## pristine (001) facet of m-HfO2, C atom (bonded to O and Co, and to O of the surface; one of 2 alike) of intact adsorbed CoCp(CO)2, surface coverage 0.95 nm⁻²
r2SCAN on r2SCAN+rVV10 geometries results
remark: the surface is metastable, as it has a lower form; a bond of the surface opens; less sure, as electrons probably drifted into a level that the hole pulls down
C Bader charge (core-hole state, incl. hole charge): 0.28 e
Bader electron gain ΔN of the adsorbate in response to core ionization (overestimates the transferred charge): 0.80

## bare Co(0001) surface, reaction WCl5 → WCl4* + Cl* (dissociative adsorption), A = 0.84 nm² per surface cell
rev-vdW-DF2//r2SCAN+rVV10 results
remark: r2SCAN+rVV10 missed its lab check on barriers
transition state energy with respect to the isolated reactants: -3.65 eV

## sinoite (disilicon dinitride oxide), vanadium on the silicon site, charge -1, spin 1, about C1 symmetry, nucleus: Si with 1 O at 1.64 Å and 3 N at 1.67 to 1.74 Å, 3.2 Å from the atom with the most spin
DFT-HSE06 results
Voronoi spin population of the atom: 0.008 electrons
s contribution to the site's PAW-sphere spin magnetisation: 0.002 electrons
l = 1 component of the spin population in the atom's PAW sphere: 0.004 electrons
d-orbital spin population in the atom's PAW sphere: 0.002 electrons

## AlMe2(OiPr) adsorbed on fluorinated rutile SnO2(110), with 4.7 terminal F and 4.7 bridging F per nm², adsorbed without dissociation, 0.78/nm²
r2SCAN+rVV10 results
remark: not checked against measurements; the gap nearly closes, so it's sensitive to the cell and method; depends on the slab's thickness; counts from the monomer, though the vapour can be largely dimers; at best metastable, as a reacted form is lower in r2SCAN+rVV10
E_ads (negative for stable adsorption): -1.81 eV

## unpassivated clean InP(110) surface, reaction CBr4(g) → CBr3* + Br* (dissociative adsorption; CBr3 goes to the P atom and Br to the In atom) at two top atoms that face each other across a trough (bare In and bare P), A = 1.47 nm² per surface cell
rev-vdW-DF2//r2SCAN+rVV10 results
remark: r2SCAN+rVV10 missed its lab check on barriers; its electronic state is in doubt
activation energy with respect to the adsorbed reactant: 0.71 eV
transition state energy with respect to the isolated reactants: 0.05 eV
maximum uphill energy along the reaction pathway, from any state to any later one: 0.71 eV

## aqueous oxidation of the Ge-H bond of Ge(GeH3)3-H (a cluster model of germanium) by peracetic acid with HF, one-step oxidation mechanism, with 3 additional explicit waters, etchant as a preformed complex at 1 M
LC-ωPBE-D3(BJ)/SMD//B3LYP-D4 results
remark: this method missed its lab check
Gibbs free energy of the reactant complex relative to the separated reactants at 25 °C: 12.3 kJ/mol
Gibbs energy at 25 °C of the activated complex (forming Ge···O and H···O, breaking Ge···H and O···O) minus that of the isolated reactants: 131.6 kJ/mol
ΔG(separated reactants → product complex) at 25 °C: -345.4 kJ/mol

## pristine Pd(111), O atom (bonded to C, and to Pd of the surface; accepting an H bond from O) of intact adsorbed acetylacetone (enol), surface coverage 0.95 nm⁻²
r2SCAN on r2SCAN+rVV10 geometries results
O Bader charge (ground state): -1.12 e
O Bader charge (core-hole state, incl. hole charge): -0.74 e
Bader electron gain ΔN of the adsorbate in response to core ionization (overestimates the transferred charge): 0.71

## a-In-Ga-Zn-O (In:Ga:Zn = 2:3:1) containing an Cl_i defect, E_F at the CBM, referenced to ½Cl2
HSE06 (relaxed in HSE06) results
remark: a learned potential made the glass; not checked against measurements
formation energy standard deviation among defect sites, charge -1: 0.65 eV

## monoclinic ZrO2 (P21/c) alloyed with Ba and Nb at 6.25% and 12.5% of the metal sites, respectively, no applied stress, one SQS realization with cell contents Zr26Nb4Ba2O64
r2SCAN+rVV10 results
remark: not checked against measurements
pseudocubic lattice parameter, shortest axis: 5.174 Å
intermediate pseudo-cubic cell parameter: 5.244 Å
pseudocubic long-axis length: 5.307 Å

## formation of NH2NH* and H* from N2H4* on the Rh(211) slab with EtCp preadsorbed at a surface density of 1.7 nm⁻², in-plane cell area 1.78 nm²
RPBE//rev-vdW-DF2 results
remark: not checked against measurements
reaction energy relative to isolated adsorbed species, without coadsorbate interactions: -0.37 eV

## cubic Y2O3 in Ia-3, F on O's site next to Si on Y's site, charge +2, C1 symmetry, atom: the defect's Si, with 4 O as neighbours
DFT-r2SCAN results
maximum eigenvalue of the atom's 3×3 on-site Hessian block (all other atoms frozen): 37.1 eV/Å²
on-site IFC (intermediate axis, other atoms fixed): 35.7 eV/Å²
lowest eigenvalue of the single-atom Hessian (all other atoms frozen): 31.7 eV/Å²

## Hf(CH3O)(CH3)* → Hf(CH3O)* + CH3* on the Si-terminated HfSi(210) surface (b < c < a)
harmonic transition-state theory on r2SCAN+rVV10//rev-vdW-DF2 results
remark: the same calculation in rev-vdW-DF2 missed its lab check on barriers
log10 of the forward rate coefficient in s⁻¹ at 200 °C: -5.4
log10 of the forward rate coefficient in s⁻¹ at 300 °C: -2.2
log10 of the forward rate coefficient in s⁻¹ at 400 °C: 0.0
log₁₀(k_−1/s⁻¹), reverse step, per site with θ = 1 for each reacting adsorbate, T = 300 °C: 9.3